DFT results

PBE predicts that Nb3V3SnGe in #25 (uniaxial strain ∥ [010]: -0.8%) has a volume of 16.3 Å³ per atom.
PBEsol predicts that In2Al3NP4 in Cm (-2% biaxial strain in the (010) plane) has a longest distance from N to its first shell of neighbours of 2.184 Å and a strain normal to the (010) plane of 1.462 %.
LDA predicts that gray selenium (Se) has a lowest optical phonon at the zone centre (negative if imaginary) of 136.9 cm⁻¹.
r2SCAN gives HfZrC2 in P4/nmm (remark: doubtful: it includes the strain energy of another functional's geometry) a formation energy of -1.12 eV per atom.
PBE gives TiPd in #221 (constrained to the HfPd lattice) a density of states within about 0.2 eV of the Fermi level of 1.704 states/eV per atom, a mean Fermi velocity of 3.061 10⁵ m/s, a spin polarisation near the Fermi level of 28.65 % and a largest spin moment on one atom of 0.449 μB.
PBE predicts that CsCl-type RuTi (remark: without LO-TO splitting) has a highest zone-center phonon frequency of 220 cm⁻¹.
PBE predicts that Pb2TiSnO6 in #25 has a mean electron effective mass of 0.60 electron masses.
LDA predicts that MoReS3Se in #156 (remark: doubtful: it includes the strain energy of another functional's geometry) has a formation energy of -0.66 eV per atom.
LDA gives BaSrHfZrO6 in Pmmm (remark: doubtful) a hole mass (harmonic mean over directions) of 1.192 m_e.
PBEsol gives CuInAsCl in #24 ((100) in-plane biaxial strain of -1%) a calculated band gap of 0.00 eV.
PBEsol predicts that NaPt3C in #191 (constrained to the NaPt3B lattice) has a density of states within about 0.2 eV of the Fermi level of 0.203 states/eV per atom.
r2SCAN gives RbMgVF6 in #74 a net magnetic moment of 0.22 μB per atom.
PBE gives RuTaO4 in #65 a net magnetic moment of 0.16 μB per atom.
HSE06 predicts that MgHgH3F in Amm2 has a calculated smallest direct gap of 1.717 eV.
r2SCAN gives B20 PtAl in P213 (at 6 GPa) a lattice constant a of 4.833 Å, a density of 13.06 g/cm³, a mean distance to the nearest neighbour of 2.582 Å, a shortest distance from Pt to its first shell of neighbours of 2.582 Å, a longest distance from Pt to its first shell of neighbours of 2.599 Å and a change in volume of -2.702 %. In experiments on PtAl (B20, P213) at ambient pressure, a = 4.855 Å. In experiments on PtAl (P213) at ambient pressure, the density is 12.8 g/cm³ (X-ray).
PET-OMAD-S (machine-learned potential) predicts that ZrHfO4 in P-4m2 (at 3 GPa) has a lowest optical phonon at the zone centre (negative if imaginary) of 113.0 cm⁻¹.
PBE gives LaYAl2O6 in #155 (uniaxial strain ∥ [0001]: +1%) an energy relative to the unstrained cell of 1.048 meV/atom and a uniaxial stress, positive in tension of 3.192 GPa.
r2SCAN0 predicts that LaLuZr2O7 in #74 has a calculated smallest direct gap of 5.762 eV.
PBEsol gives Ba2Hf2P3Cl3 in P-6m2 (-3% biaxial strain in the (0001) plane) a strain normal to the (0001) plane of 1.273 %.
PBEsol predicts that ordered In0.5Ga0.5As0.5P0.5 in #25 has a density of 5.033 g/cm³, a mean distance to the nearest neighbour of 2.450 Å, a lattice constant a of 4.051 Å, a lattice constant b of 4.079 Å, a lattice constant c of 5.799 Å and a mean distance from the P site to its 4 nearest neighbours of 2.469 Å.
GW (G₀W₀@PBE) predicts that HfPtS4 in #10 (uniaxial strain ∥ [001]: +1.6%) (remark: doubtful: the step to a band edge, which was taken from another method's bands, may not hold here) has a calculated band gap of 1.31 eV.
PBE gives Ru2CoAl3 in #47 a calculated band gap of 0.00 eV.
revPBE predicts that Al3PAs2 in #44 has a calculated smallest direct gap of 1.639 eV.
PET-MAD-S 1.6 (machine-learned potential) predicts that In2YAlN4 in #8 has a shear modulus (Hill average) of 51.43 GPa, a Young's modulus (Hill average) of 137.3 GPa, a Poisson's ratio (Hill average) of 0.334, a longitudinal speed of sound in a polycrystal of 6.043 km/s, a transverse speed of sound in a polycrystal of 3.014 km/s and an elastic Debye temperature of 410.8 K.